Calculated properties

The (100) facet of rhodium aluminide in Pm-3m (17.9 Å slab cleaved between layers 1.49 Å apart to expose Al and Rh on opposite faces, positions optimized in the 1×1 cell, uppermost aluminum atom of the aluminum face) was studied in r2SCAN (remark: r2SCAN probably overstates the clean faces' magnetism), where its outward displacement from the bulk site equals 0.00 Å, its lateral displacement from the bulk site equals 0.00 Å, its Bader charge equals 1.35 e, its shortest Al-Rh distance equals 2.541 Å and its atomic magnetic moment equals 0.08 μB.
A Sb atom (bonded to 3 Si) of gaseous tris(trimethylsilyl)antimony (Sb(SiMe3)3) (isolated molecular species) was studied in HSE06 ΔSCF on r²SCAN+rVV10 geometries (remark: its lab check passed, but lacked some of these elements; its calibration, in a metal, may not carry over), where its core-level Sb 3d5/2 binding energy (from the vacuum level, calibrated to one measured line) equals 532.99 eV.
the gas-phase ion-pair formation e⁻ + AlCl2(SH) → AlCl(SH)⁺ + Cl⁻ + e⁻ was studied in PBE0-D3(BJ)//ωB97X-D3(BJ) (remark: not checked against measurements), where its thermochemical threshold energy at 0 K equals 8.90 eV.
L12 ZrRh3 was studied in LAK (remark: not checked against measurements), where its ballistic conductance per area (across the (001) plane) equals 0.972 ×10¹⁵ S/m², its ballistic conductance per area (across the (110) plane) equals 1.00 ×10¹⁵ S/m², its ballistic conductance per area (across the (111) plane) equals 1.04 ×10¹⁵ S/m² and its ballistic conductance per area (mean over all planes) equals 1.01 ×10¹⁵ S/m².